Computed values

Within r²SCAN, CrMnRh6 (No. 187) is found to have an average net Bader charge per Cr atom of 1.01 e, an average net Bader charge per Mn atom of 0.90 e and an average net Bader charge per Rh atom of -0.32 e. La7AsBr12 (No. 148) was studied in r2SCAN+rVV10, where its average net Bader charge per La atom equals 1.61 e, its average net Bader charge per As atom equals -2.19 e and its average net Bader charge per Br atom equals -0.76 e. Within r2SCAN+U, TlCa2PuCl8 (No. 10) is found to have an average net Bader charge per Tl atom of 0.76 e, an average net Bader charge per Ca atom of 1.62 e, an average net Bader charge per Pu atom of 2.09 e and an average net Bader charge per Cl atom of -0.76 e. Within r²SCAN, CaLaPd2 (No. 26) is found to have an average net Bader charge per Ca atom of 1.34 e, an average net Bader charge per La atom of 1.39 e and an average net Bader charge per Pd atom of -1.37 e.